Task: estimate the r2SCAN+rVV10 result for a surface Ni atom (bonded to H and 4 Si, and to Si of the adsorbate; 0.2 Å above the adsorbate-free surface's top heavy atom) beside intact adsorbed SiH2(NEt2)2 on clean NiSi(010) surface (indexed in Pnma with b as the shortest axis) (surface concentration Γ = 0.44 nm⁻²) (remark: the thin slab distorts; the surface is metastable, as it has a lower form).
Answer: interatomic distance between bonded Ni and H atoms 1.59 Å, smallest bond length d(Ni–Si) 2.24 Å, maximum Ni–Si bond length 2.39 Å and substrate–adsorbate bond distance d(Ni–Si) 2.23 Å